First-principles data

At the PBE level, a (001)-oriented scheelite-type WPbO4 surface (6.1 Å thick layer) shows an ionisation energy of 7.35 eV.

At the PBEsol level, the (100) surface of rutile VO2 (P42/mnm) (9.1 Å film) shows a work function φ of 5.73 eV. As measured, VO2 (P21/c) has a work function of 4.81 eV.

According to PBE, a (11-20)-oriented Al4P3As surface (R3m) (3.9 Å thick layer) has a mean NN distance of 2.320 angstrom, a height difference between the highest and lowest nuclei in the film of 2.632 angstrom and a smallest interatomic separation of 2.300 angstrom.

At the PBE level, a (110)-oriented CoMnTi2 surface (P4/mmm) (6.3 Å thick layer) shows a surface energy per unit area of 2.43 J/m2.

At the PBEsol level, a (10-10)-oriented NiPdSi surface (P-62m) (15.8 Å thick layer) shows a density of states within about 0.2 eV of the Fermi energy of 0.296 states/eV per atom.

According to PET-MAD-S 1.6 (machine-learned potential), a (110)-oriented NaCl-type CaTe surface (6.7 Å thick layer) has a surface energy per unit area of 0.75 J/m2.

At the rev-vdW-DF2 level, Sc2Ge2Se5 (P-3m1) shows an atomic volume of 23.5 A^3/atom.

According to PBE, TaSiC2 (P3m1) has a density of states within about 0.4 eV of the Fermi energy of 0.256 states/eV per atom.

At the optB88-vdW level, a neutral Si vacancy (site 4 of 4) in HfTi3Si4 (Pm) (32-atom cell) shows a density of states within about 0.4 eV of the Fermi energy of 0.521 states/eV per atom.

According to PBE, Si3Ge2Sn (P3m1) (remark: doubtful: it includes the strain energy of another functional's geometry) has a ΔE_f of 0.12 eV atom⁻¹.

At the optB88-vdW level, a (11-20)-oriented Ga2Y surface (P6/mmm) (8.5 Å thick layer) shows a density of states within about 0.2 eV of the Fermi energy of 0.743 states/eV per atom.

At the PBEsol level, a (0001)-oriented β-Sn3N4 surface (P63/m) (8.6 Å thick layer) shows an electron affinity of 5.73 eV.